DFT results

formula  space group  system  theory  remark  result
4H-SiC  P63mc  Sc on Si's site next to interstitial C, 4H polytype, charge -2, Cs symmetry, local vibrational mode: the highest of 3, mainly a stretch of C-C  r2SCAN  -  E_kin(atom)/E_kin(mode) for one C at 1.38 Å from the defect C 0.49; mode kinetic energy fraction on the defect C 0.48; vibration angle of the defect's C atom with respect to the c-axis 80 °
wurtzite GaN  P63mc  interstitial N next to interstitial N, charge +2, Cs symmetry, local vibrational mode: the 7th highest of 8 found about its light atoms, shared by the defect's N and N, in a phonon gap  r2SCAN  the defect has a further local mode, which wasn't calculated  E_kin(atom)/E_kin(mode) for the other of the two N atoms in the defect 0.47; proportion of the vibrational mode's kinetic energy carried by one atom of the defect's nitrogen pair 0.31; fraction of the mode's kinetic energy on a Ga atom 1.90 Å from the defect's N atom 0.04; squared amplitude of the normalized mass-weighted eigenvector on one N atom at a distance of 1.36 Å from the defect N 0.04; inclination to the c axis of the motion of the other atom of the defect's nitrogen pair 90 °
α-quartz SiO2  P3221  C on Si's site next to interstitial H, charge -1, C1 symmetry, local vibrational mode: the 2nd highest of 6, a bend or wag of H across its bond to C  r2SCAN  -  mode kinetic energy fraction on the defect H 0.90; mode kinetic energy fraction on the defect C 0.05; fraction of the mode's kinetic energy on one O atom 1.41 Å from the defect C atom 0.03; vibration angle of the defect's H atom with respect to the c-axis 49 °
diamond cubic Si  -  carbon interstitial complexed with a hydrogen interstitial (C_{i}–H_{i}), charge 0, C1 symmetry, local vibrational mode: the 4th highest of 7  r2SCAN  -  mode kinetic energy fraction on the defect C 0.69; fraction of the mode's kinetic energy on a Si atom 1.83 Å from the defect's C atom 0.14; mode kinetic energy fraction on the defect H 0.08; fraction of the mode's kinetic energy on a Si atom 1.89 Å from the defect's C atom 0.06; fraction of the mode's kinetic energy on a Si atom 1.91 Å from the defect's C atom 0.03; angle between ⟨111⟩ and the displacement of the defect C atom 6 °
β-Si3N4  -  substitutional carbon impurity at the silicon site complexed with a substitutional hafnium impurity at the silicon site (CSi–HfSi), charge -3, C1 symmetry, local vibrational mode: the 2nd highest of 2 found about its light atoms  r2SCAN  the defect has a further local mode, which wasn't calculated; may lie within the host's longitudinal optical band  mode kinetic energy fraction on the defect C 0.46; fraction of the mode's kinetic energy on one N atom 1.43 Å from the defect C atom 0.36; fraction of the mode's kinetic energy on one N atom 1.38 Å from the defect C atom 0.10; vibration angle of the defect's C atom with respect to the c-axis 78 °